First-principles data

| Crystal | Space group | System | experiment | Theory | Remark | Result |
|---|---|---|---|---|---|---|
| WMoSe4 | - | freestanding sheet, +2.25% uniaxial strain along a shortest lattice vector, other dimensions held | - | DFT-PBE | - | effective mass of electrons 0.41 m_0 |
| trigonal TiCoNiSi6 | No. 156 | +4.5% shear strain between [0001] and [11-20] | - | DFT-PBEsol | - | average nearest-neighbour interatomic distance 2.302 Å; shortest center-to-vertex distance in the Si coordination polyhedron 2.250 Å; longest Si bond length in the first coordination shell 2.902 Å |
| Mn3Ge | P63/mmc | - | - | PET-OMat-S (machine-learned potential) | - | heat of formation -0.10 eV/atom |
| TiSnSi2O8 | Immm | - | - | PBE+U | - | reciprocal of the direction-averaged inverse hole effective mass 1.623 m_0 |
| HfZrS3Se | P3m1 | -1% uniaxial strain along [0001] | - | HSE06@PBE | - | calculated bandgap energy 1.27 eV |
| orthorhombic AuHO | No. 39 | -0.8% biaxial strain in the (100) plane | - | PBE+D3 | doubtful: the gap is so narrow that the bands may be inverted | effective mass of electrons 0.70 m_0 |
| Zr3C2 | P63/mmc | - | - | MACE-MPA-0 (machine-learned potential) | - | elastic stiffness constant C11 326.1 GPa; elastic stiffness constant C12 89.90 GPa; elastic stiffness constant C13 60.14 GPa; elastic stiffness constant C33 248.7 GPa; elastic stiffness constant C44 -59.35 GPa |
| t-HfO2 | - | -0.8% biaxial strain in the (001) plane | unstrained HfO2 (phase not stated): static permittivity = 21 (approximate value) | DFT-PBEsol | - | static εr 47.3 |
| Cd5S2Se2Te | I-4m2 | +0.75% biaxial strain in the (100) plane | - | PET-MAD-S 1.6 (machine-learned potential) | - | mean atomic volume 28.8 A^3/atom |
| tetragonal LiCu2 | No. 139 | - | - | DFT-PBE | doubtful | unit-cell parameter c 8.226 Å |
| trigonal CoAuCu | No. 156 | at 10 GPa | - | PET-OMat-S (machine-learned potential) | - | mean atomic volume 13.1 A^3/atom |
| tetragonal HfRuMoN3 | No. 107 | - | - | revTPSS | doubtful: it includes the strain energy of another functional's geometry | heat of formation -0.44 eV/atom |
| rhombohedral InAl4P2As3 | No. 160 | +2% uniaxial strain along [0001] | - | PBE+D3(BJ) | - | calculated direct band gap 0.989 eV |
| PtNi3GeSi3 | Pm | - | - | MACE-MPA-0 (machine-learned potential) | - | mean atomic volume 13.3 A^3/atom |
| cubic CsO | No. 216 | at 1 GPa | - | MACE-MPA-0 (machine-learned potential) | - | enthalpy relative to the Immm phase 535.5 meV per atom |
| zinc blende GaP | No. 216 | - | bulk modulus = 89 GPa (cubic) | DFT-PBE | - | bulk modulus B 77 GPa |